DFT results

Within HSE06 ΔSCF on r2SCAN geometries, a Ga atom (neighbours O at 1.80, 1.88 and 1.89 Å; H at 1.61 Å; nearest metal Zn at 2.88 Å; 1.61 Å from the defect) at an O vacancy holding one H (charge +1; as H on metal; the missing O was bonded to 1 In and 2 Ga; nearest metals Ga at 1.8 Å, Ga at 2.0 Å, In at 2.5 Å, In at 3.2 Å and Zn at 3.2 Å) in amorphous phase of InGaZnO4 (270 K/ps quench) (remark: not checked against measurements; a learned potential made the glass; includes a lasting rearrangement of the glass; without the cell's charged background, about 0.2 eV higher per unit of positive charge) is found to have a Ga 2p core-level shift (CLS) from the mean Ga binding energy in the pristine film of 0.73 eV.